DFT results

Task: estimate the DFT-r2SCAN result for the complex formed by Ti substituting for Hf and an O vacancy in m-HfO2 (3-coordinate O site, mean O–Hf bond length 2.08 Å, spin-only moments 1 μB (charge +1) and 2 μB (charge 0)) (remark: the spin is unsure; the host also self-traps holes; such energies were too low in their lab check).
Answer: vertical photoluminescence energy for hole capture at charge 0 2.56 eV and optical ionization energy (vertical) for hole detrapping from charge +1 4.28 eV

Q: What does DFT-HSE06 give for N substituting for O in hexagonal La2O3 in P-3m1 (total magnetic moment 1 μB for q = 0 and 0 μB for q = -1) (remark: such energies were too low in their lab check)?
A: The vertical transition energy for radiative electron capture, initial charge state 0 is 2.05 eV and the vertical optical ionization energy, electron to the conduction band, initial charge state -1 is 3.80 eV.

Q: What does HISS give for Zr on Y's site in cubic Y2O3 in Ia-3 (on the Y site with 6 O neighbours at a mean 2.28 Å, net spin 1 μB at charge 0 and 0 μB at charge -1, in a metastable form at charge 0) (remark: the host also self-traps holes; such values missed their lab check)?
A: The vertical photoluminescence energy for hole capture at charge -1 is 4.76 eV.

Task: estimate the DD-r²SCAN result for N substituting for O in α-Al2O3 in R-3c (total magnetic moment 0 μB for q = +1 and 1 μB for q = 0) (remark: the spin is unsure; a lower electronic state was found; such values missed their lab check).
Answer: vertical transition energy for radiative electron capture, initial charge state +1 2.63 eV and optical ionization energy (vertical) for hole detrapping from charge +1 7.52 eV

Task: estimate the DD-r²SCAN result for C on Si's site next to a vacancy of Si in 4H-SiC in P63mc (on the hexagonal site of Si and the quasi-cubic site of Si, net spin 3 μB at charge -1 and 2 μB at charge -2) (remark: the spin is unsure; such values missed their lab check).
Answer: vertical transition energy for radiative electron capture, initial charge state -1 0.61 eV, vertical optical ionization energy, electron to the conduction band, initial charge state -2 1.29 eV, vertical photoluminescence energy for hole capture at charge -2 2.22 eV and optical ionization energy (vertical) for hole detrapping from charge -1 2.89 eV

Q: What does DD-r²SCAN give for the complex formed by Mg substituting for Ga and Zn substituting for Ga in GaN (total magnetic moment 2 μB for q = 0 and 1 μB for q = -1) (remark: such values missed their lab check)?
A: The vertical transition energy for radiative electron capture, initial charge state 0 is 3.05 eV and the optical ionization energy (vertical) for hole detrapping from charge 0 is 0.64 eV.

Task: estimate the DD-r²SCAN result for the complex formed by Li substituting for Ga and a H interstitial defect in monoclinic Ga2O3 (4-coordinate Ga site, mean Ga–O bond length 1.84 Å, spin-only moments 2 μB (charge +1) and 1 μB (charge 0)) (remark: such values missed their lab check).
Answer: vertical transition energy for radiative electron capture, initial charge state +1 2.25 eV and vertical optical ionization energy, electron to the conduction band, initial charge state 0 5.00 eV

Task: estimate the HISS result for the complex formed by P substituting for Si and a N vacancy in β-Si3N4 (3-coordinate N site, mean N–Si bond length 1.74 Å, spin-only moments 0 μB (charge 0) and 1 μB (charge -1)) (remark: one charge is never the lowest (negative U); such values missed their lab check).
Answer: vertical transition energy for radiative electron capture, initial charge state 0 0.61 eV, vertical optical ionization energy, electron to the conduction band, initial charge state -1 2.85 eV, vertical photoluminescence energy for hole capture at charge -1 3.78 eV and optical ionization energy (vertical) for hole detrapping from charge 0 6.02 eV